First-principles data

gaseous IrCp(CNMe), name: (cyclopentadienyl)(methyl isocyanide)iridium by binary-encounter-Bethe (BEB) theory on G0W0 levels//ωB97X-D3(BJ) (remark: not checked against measurements; a ground state's spin is unsure) → total EI cross section (8 eV) 0.801 Å², total EI cross section (10 eV) 2.59 Å², total EI cross section (12 eV) 4.61 Å², total EI cross section (15 eV) 8.03 Å², total EI cross section (20 eV) 13.8 Å², total EI cross section (30 eV) 21.8 Å²
gaseous Sn(tBu)(NMe2), name: (tert-butyl)(dimethylamido)tin by binary-encounter-Bethe (BEB) theory on G0W0 levels//ωB97X-D3(BJ) (remark: not checked against measurements) → total EI cross section (8 eV) 0.106 Å², total EI cross section (10 eV) 1.05 Å², total EI cross section (12 eV) 2.30 Å², total EI cross section (15 eV) 5.05 Å², total EI cross section (20 eV) 10.9 Å², total EI cross section (30 eV) 18.9 Å²
gaseous Ge(MeCp)2, name: bis(methylcyclopentadienyl)germanium by binary-encounter-Bethe (BEB) theory on Hartree-Fock orbitals with an ωB97M-V threshold (remark: not checked against measurements) → total EI cross section (8 eV) 0.117 Å², total EI cross section (10 eV) 1.48 Å², total EI cross section (12 eV) 3.54 Å², total EI cross section (15 eV) 6.51 Å², total EI cross section (20 eV) 12.8 Å², total EI cross section (30 eV) 22.2 Å²
gaseous TiF(OH), name: fluoro(hydroxo)titanium by binary-encounter-Bethe (BEB) theory on G0W0 levels//ωB97X-D3(BJ) (remark: not checked against measurements) → total EI cross section (8 eV) 0.0652 Å², total EI cross section (10 eV) 0.313 Å², total EI cross section (12 eV) 0.570 Å², total EI cross section (15 eV) 1.31 Å², total EI cross section (20 eV) 2.77 Å², total EI cross section (30 eV) 4.76 Å²
gaseous CaF, name: calcium monofluoride by binary-encounter-Bethe (BEB) theory on G0W0 levels//ωB97X-D3(BJ) (remark: not checked against measurements) → total EI cross section (8 eV) 1.08 Å², total EI cross section (10 eV) 1.96 Å², total EI cross section (12 eV) 2.55 Å², total EI cross section (15 eV) 3.37 Å², total EI cross section (20 eV) 4.34 Å², total EI cross section (30 eV) 5.18 Å²
gaseous AsMe2(SiMe3), name: dimethyl(trimethylsilyl)arsine by binary-encounter-Bethe (BEB) theory on Hartree-Fock orbitals with an ωB97M-V threshold (remark: not checked against measurements) → total EI cross section (8 eV) 0.00112 Å², total EI cross section (10 eV) 0.655 Å², total EI cross section (12 eV) 1.55 Å², total EI cross section (15 eV) 3.62 Å², total EI cross section (20 eV) 8.81 Å², total EI cross section (30 eV) 16.0 Å²
gaseous Nb(SH)3, name: tris(sulfanyl)niobium by binary-encounter-Bethe (BEB) theory on Hartree-Fock orbitals with an ωB97M-V threshold (remark: not checked against measurements) → total EI cross section (8 eV) 0.0120 Å², total EI cross section (10 eV) 0.231 Å²
gaseous WO(OMe)2, name: dimethoxooxotungsten by binary-encounter-Bethe (BEB) theory on G0W0 levels//ωB97X-D3(BJ) (remark: not checked against measurements) → total EI cross section (8 eV) 0.228 Å², total EI cross section (10 eV) 0.801 Å², total EI cross section (12 eV) 1.37 Å², total EI cross section (15 eV) 3.09 Å², total EI cross section (20 eV) 6.38 Å², total EI cross section (30 eV) 11.2 Å²
gaseous Fe(CO)3(thf), name: tricarbonyl(tetrahydrofuran)iron by binary-encounter-Bethe (BEB) theory on Hartree-Fock orbitals with an ωB97M-V threshold (remark: not checked against measurements) → total EI cross section (8 eV) 0.321 Å², total EI cross section (10 eV) 0.896 Å², total EI cross section (12 eV) 1.39 Å², total EI cross section (15 eV) 2.23 Å², total EI cross section (20 eV) 5.46 Å², total EI cross section (30 eV) 12.0 Å²
gaseous MoCpCl(CO)3, name: tricarbonylchloro(cyclopentadienyl)molybdenum by binary-encounter-Bethe (BEB) theory on G0W0 levels//ωB97X-D3(BJ) (remark: not checked against measurements) → total EI cross section (8 eV) 0.0193 Å², total EI cross section (10 eV) 0.772 Å², total EI cross section (12 eV) 2.41 Å², total EI cross section (15 eV) 5.27 Å², total EI cross section (20 eV) 11.3 Å², total EI cross section (30 eV) 20.4 Å²
gaseous GaH2, name: gallium dihydride by binary-encounter-Bethe (BEB) theory on G0W0 levels//ωB97X-D3(BJ) (remark: not checked against measurements) → total EI cross section (8 eV) 0.00174 Å², total EI cross section (10 eV) 0.311 Å², total EI cross section (12 eV) 0.675 Å², total EI cross section (15 eV) 1.37 Å², total EI cross section (20 eV) 2.46 Å², total EI cross section (30 eV) 3.68 Å²
gaseous Mg(O2CH), name: (formato)magnesium by binary-encounter-Bethe (BEB) theory on G0W0 levels//ωB97X-D3(BJ) (remark: not checked against measurements) → total EI cross section (8 eV) 0.180 Å², total EI cross section (10 eV) 0.687 Å², total EI cross section (12 eV) 1.13 Å², total EI cross section (15 eV) 2.07 Å², total EI cross section (20 eV) 3.60 Å², total EI cross section (30 eV) 5.75 Å²
gaseous CrMe2, name: dimethylchromium by binary-encounter-Bethe (BEB) theory on Hartree-Fock orbitals with an ωB97M-V threshold (remark: not checked against measurements; its ionization threshold is unsure) → total EI cross section (8 eV) 0.0288 Å², total EI cross section (10 eV) 0.522 Å², total EI cross section (12 eV) 1.17 Å², total EI cross section (15 eV) 2.42 Å²
gaseous Rh(MeCp)2, name: bis(methylcyclopentadienyl)rhodium by binary-encounter-Bethe (BEB) theory on G0W0 levels//ωB97X-D3(BJ) (remark: not checked against measurements) → total EI cross section (8 eV) 0.707 Å², total EI cross section (10 eV) 2.56 Å², total EI cross section (12 eV) 4.78 Å², total EI cross section (15 eV) 9.20 Å², total EI cross section (20 eV) 17.4 Å², total EI cross section (30 eV) 28.8 Å²
gaseous Ir(Me-amd)2, name: bis(N,N'-dimethylacetamidinato)iridium by binary-encounter-Bethe (BEB) theory on G0W0 levels//ωB97X-D3(BJ) (remark: not checked against measurements) → total EI cross section (8 eV) 1.38 Å², total EI cross section (10 eV) 3.73 Å², total EI cross section (12 eV) 6.33 Å², total EI cross section (15 eV) 10.9 Å², total EI cross section (20 eV) 19.9 Å², total EI cross section (30 eV) 32.2 Å²
gaseous CoH(cod), name: (1,5-cyclooctadiene)hydridocobalt by binary-encounter-Bethe (BEB) theory on Hartree-Fock orbitals with an ωB97M-V threshold (remark: not checked against measurements; a ground state's spin is unsure) → total EI cross section (8 eV) 0.204 Å², total EI cross section (10 eV) 0.707 Å², total EI cross section (12 eV) 1.64 Å², total EI cross section (15 eV) 3.65 Å², total EI cross section (20 eV) 7.82 Å², total EI cross section (30 eV) 14.4 Å²